Calculated properties

Experiment gives Ti2AlN (P63/mmc) a = 2.994 Å (hexagonal H phase) and a density of 4.31 g/cm³ (hexagonal H phase, 298 K, calculated from lattice parameters). At the DFT (PBE) level, Ti2AlN MAX phase shows a cell length a of 2.995 Å, a c of 13.64 Å, a density ρ of 4.287 g/cc, an average nearest-neighbour interatomic distance of 2.271 Å and a smallest interatomic separation of 2.083 Å. According to DFT (PBEsol), Sn2Pb2SiGe5 in No. 5 has a density ρ of 6.194 g/cc, an average nearest-neighbour interatomic distance of 2.543 Å, a cell length a of 13.53 Å, a b-axis lattice constant of 6.080 Å, a c of 9.576 Å and a lattice parameter β (conventional cell) of 134.8 deg. At the optB88-vdW level, TiGa3O6 in No. 146 shows a magnetization M of 0.1 μB per atom. According to DFT (PBEsol), the (100) face of Zn5S4Te in No. 119 (thickness t = 7.9 Å) has an electron affinity of 3.8 eV.